Formula & Symmetry & System & Method & Remark & Result \\
\hline
monoclinic ZrO$_{2}$ & P2$_{1}$/c & N$_{\mathrm{i}}$, charge +2, C1 symmetry, local vibrational mode: the 2nd highest of 2, an asymmetric O-N-O stretch & r2SCAN & its lab check passed, but had no case like this & harmonic vibrational wavenumber 924 cm^-1; harmonic vibrational frequency with the defect's ¹⁴N replaced by ¹⁵N 905 cm^-1 \\
clean W(110) surface & - & tetraisopropoxohafnium adsorbed on a full inhibitor layer of bis(dimethylamino)dimethylsilane (bound by SiMe2(NMe2)2 → SiC4H12N* + C2H6N*; 1.3 per nm²), less one molecule per cell,, 1.48 nm² cell, gas at 10 Pa & transition-state theory on optB88-vdW//r2SCAN+rVV10 & not checked against measurements; with estimated vibrations & common logarithm of the fraction of sites occupied by the intact molecule at equilibrium at 250 °C, disregarding reactions 0.0 \\
wurtzite-type GaN containing Ti at 12.5% of cation sites and charge-balancing cation vacancies at 4.17% of cation sites & - & stress-free, one quasi-random Ga40Ti6N48 cell, uniform polarization reversal through the layered hexagonal structure & PBEsol & the same calculation in r2SCAN+rVV10 missed its lab check; real films switch at far lower fields & intrinsic E$_{c}$ from the steepest slope of the path (forward) 28.9 MV/cm; E$_{c}$,int from the path's maximum slope, backward direction 26.0 MV/cm \\
gas-phase electron-impact dissociative ionization Zr(CF$_{3}$)Cl$_{3}$ + e⁻ → CF$_{3}$⁺ + ZrCl$_{3}$ + 2e⁻ & - & - & ωB97M-V//ωB97X-D3(BJ) & not checked against measurements & thermochemical threshold at 0 K 11.74 eV \\